First-principles data

We ran PBEsol on the Pd-Au-Ag compound Pd₅AuAg₂ (space group Pbam) and found that its electronic density of states near the Fermi level (within about 0.4 eV) is 0.895 states/eV per atom. When B_C (site 1 of 3) in Ge₂Si₃C₃ (space group Pm) (1 out of 12) is calculated with r2SCAN, the electronic density of states near the Fermi level (within about 0.4 eV) is 0.095 states/eV per atom. When the La-Ir-Pd compound La₃Ir₇Pd₂ (space group C2/m) is calculated with r2SCAN, the electronic density of states near the Fermi level (within about 0.4 eV) is 0.771 states/eV per atom. When C_N in zirconium gallium nitride Zr₃GaN (space group Cmcm) (1 out of 6) is calculated with LDA, the electronic density of states near the Fermi level (within about 0.4 eV) is 0.630 states/eV per atom. When neutral Si_Pd (5-fold site) in lanthanum palladium aluminum silicide La₂Pd₃AlSi₄ (space group P-4m2) (supercell size: 30 atoms) is calculated with r2SCAN, the electronic density of states near the Fermi level (within about 0.4 eV) is 0.297 states/eV per atom. We ran OFR2 on the La-Pd-Zn-Al compound LaPd₄ZnAl₂ (space group R-3m) and found that its electronic density of states near the Fermi level (within about 0.4 eV) is 0.454 states/eV per atom. When neutral V_Se (site 7 of 9) in Sn₃Ti₂SSe₉ (space group P1) (supercell size: 30 atoms) is calculated with MS-PBEl, the electronic density of states near the Fermi level (within about 0.4 eV) is 0.223 states/eV per atom. We ran HSE06 on Ga_Al in cubic AlPt₃ (1 out of 8) and found that its electronic density of states near the Fermi level (within about 0.4 eV) is 0.493 states/eV per atom. We ran OFR2 on Sn_Pt in A15 PtCr₃ (12.5% Sn-doped) and found that its electronic density of states near the Fermi level (within about 0.4 eV) is 1.245 states/eV per atom. We ran rev-vdW-DF2 on the nickel antimonide Ni₅Sb₂ (space group P-1) and found that its electronic density of states near the Fermi level (within about 0.4 eV) is 0.757 states/eV per atom. We ran PBEsol on Re_Co in Heusler Co₂MnSi (1 out of 16) and found that its electronic density of states near the Fermi level (within about 0.4 eV) is 0.418 states/eV per atom, its total spin moment per cell is 38 Bohr magnetons and its largest atomic spin magnetic moment is 2.991 Bohr magnetons. We ran PBEsol on Rh2Al3In3 (space group Pmc21) and found that its electronic density of states near the Fermi level (within about 0.4 eV) is 0.357 states/eV per atom and its mixing enthalpy with respect to Pnma RhIn₃ and Pnma RhAl₃ is 49.79 meV/atom. We ran r2SCAN on neutral Agᵢ in Au-Ag-Sn compound Au₆AgSn (space group P-6m2) (supercell size: 24 atoms) and found that its electronic density of states near the Fermi level (within about 0.4 eV) is 0.255 states/eV per atom. We ran HISS on a neutral Zr vacancy (next to 3 Ni, 6 Si and 5 Zr) in Zr4NiSi4 (space group C2/m) (27-atom cell) (remark: doubtful: the average over energy may be far from the value at the Fermi level itself, and can even change the other way) and found that its electronic density of states near the Fermi level (within about 0.4 eV) is 0.340 states/eV per atom. When the Sc-Ti-Zn compound Sc₃Ti₃Zn₇ (space group R3m) is calculated with r2SCAN, the electronic density of states near the Fermi level (within about 0.4 eV) is 0.863 states/eV per atom, the spin polarization near EF is 1.61 % and the largest atomic spin magnetic moment is 1.634 Bohr magnetons. When Pd_Pt (site 1 of 4) in Co-Pt-Ni compound CoPt₇Ni₆ (space group C2/m) (1 out of 21) is calculated with r2SCAN, the electronic density of states near the Fermi level (within about 0.4 eV) is 0.945 states/eV per atom, the spin polarization near EF is -59.00 %, the total spin moment per cell is 31.33 Bohr magnetons and the largest atomic spin magnetic moment is 2.277 Bohr magnetons.